tetragonal As2PaY in I4_1/amd / r2SCAN / volumetric mass density 7.94 g/cm³ / energy relative to competing phases 25 meV per atom / cohesive energy per atom 5.55 eV/atom / density of states at the Fermi level 0.92 per eV per atom
tetragonal ordered Na2.5Li0.5O5S in I4mm / r2SCAN / volumetric mass density 2.59 g/cm³ / cohesive energy per atom 4.09 eV/atom
Co3Ni2Pd in C2/m / r2SCAN / volumetric mass density 9.68 g/cm³ / energy relative to competing phases 42 meV per atom / cohesive energy per atom 4.58 eV/atom / density of states at the Fermi level 0.73 per eV per atom
CsRh3O6 in Cm / r2SCAN / volumetric mass density 5.25 g/cm³ / energy relative to competing phases 32 meV per atom / cohesive energy per atom 4.50 eV/atom / density of states at the Fermi level 0.66 per eV per atom
monoclinic AgO4V in C2/c / r2SCAN+U / volumetric mass density 3.80 g/cm³ / energy relative to competing phases 127 meV per atom
K8Hg2In5VTe16 in Cmm2 / r2SCAN+rVV10 / volumetric mass density 5.25 g/cm³ / energy relative to competing phases 49 meV per atom / cohesive energy per atom 2.87 eV/atom / density of states at the Fermi level 0.38 per eV per atom
orthorhombic HfNTi in Cmmm / r2SCAN / volumetric mass density 9.64 g/cm³ / energy relative to competing phases 19 meV per atom / cohesive energy per atom 6.67 eV/atom / density of states at the Fermi level 0.42 per eV per atom
orthorhombic BaCuDyTe3 in Cmcm / r2SCAN+rVV10 / volumetric mass density 6.72 g/cm³ / energy relative to competing phases -37 meV per atom
tetragonal SeTa2 in P4/nmm / rev-vdW-DF2 / volumetric mass density 12.92 g/cm³ / density of states at the Fermi level 0.651 per eV per atom
monoclinic C6CsO6Ti9 in C2/m / r2SCAN / volumetric mass density 4.21 g/cm³ / energy relative to competing phases 35 meV per atom / cohesive energy per atom 6.73 eV/atom / density of states at the Fermi level 0.13 per eV per atom
trigonal Ge2MgSe2Te in P-3m1 / r2SCAN+rVV10 / volumetric mass density 5.45 g/cm³ / energy relative to competing phases 108 meV per atom / cohesive energy per atom 3.47 eV/atom
double perovskite Cl6Cs2NaSc in Fm-3m / r2SCAN / volumetric mass density 3.12 g/cm³ / cohesive energy per atom 3.83 eV/atom
rhombohedral AlO4ScZn in R3m / r2SCAN / volumetric mass density 4.43 g/cm³ / energy relative to competing phases 53 meV per atom / cohesive energy per atom 5.93 eV/atom
hexagonal AgCuGa2O4 in P-6m2 / r2SCAN / volumetric mass density 6.78 g/cm³ / energy relative to competing phases 29 meV per atom / cohesive energy per atom 4.41 eV/atom
hexagonal CMo2Si3Ti3 in P6_3/mcm / r2SCAN / volumetric mass density 5.88 g/cm³ / energy relative to competing phases -30 meV per atom / cohesive energy per atom 5.98 eV/atom / density of states at the Fermi level 0.50 per eV per atom
orthorhombic Ga4Ti3V in Pmma / r2SCAN / volumetric mass density 6.49 g/cm³ / energy relative to competing phases 3 meV per atom / cohesive energy per atom 4.23 eV/atom / density of states at the Fermi level 0.49 per eV per atom